TiTaNbC₃ in No. 107, on the lattice of VTaNbC3 by LDA → average DOS within approximately ±0.2 eV of the Fermi level 0.311 states/eV per atom
ZrSi₂O₆ in No. 21, -1% uniaxial strain along [010] by HSE06@PBE → computed direct band gap 6.991 eV
Na₄CaTe₂Cl₂ in No. 139 by SevenNet-l3i5 (machine-learned potential) → volume 28.4 Å3/atom
stannite Ag₂ZnSnS₄, -1.5% biaxial strain in the (110) plane by GGA-PBEsol → E_strain 3.292 meV atom⁻¹, average in-plane stress (σ_xx + σ_yy)/2 (tensile > 0) -1.519 GPa
Ge3Si5C4 in Pm, -0.8% biaxial strain in the (100) plane by GGA-PBE → volume 13.6 Å3/atom
ordered Hf₀.₅Zr₀.₅S₂ in No. 12, +0.5% biaxial strain in the (100) plane by PET-OMat-S+D3(BJ) (machine-learned potential) → E_strain 0.503 meV atom⁻¹, average in-plane stress (σ_xx + σ_yy)/2 (tensile > 0) 0.764 GPa
AgBiTa2O7 in P4/mmm by MACE-MPA-0+D3(BJ) (machine-learned potential) → volume 14.8 Å3/atom
TaHfC in No. 156 by MACE-MPA-0 (machine-learned potential) → volume 15.0 Å3/atom
ZnHg4S5 in I-4m2 by Stillinger-Weber (force field) (remark: without LO-TO splitting) → top zone-centre optical mode 430 cm⁻¹
CdCuF4 in P4/mmm by r²SCAN (remark: not the ground state; doubtful: it includes the strain energy of another functional's geometry) → formation energy from the elements -1.93 eV atom⁻¹
GaN, at 9 GPa by GGA-PBE → computed bandgap 2.03 eV [expt.: GaN (2H, P63mc) at ambient pressure: band gap 3.39 eV (direct)]
Zr₂Fe₃Si in No. 194 by GGA-PBE → formation energy from the elements -0.55 eV atom⁻¹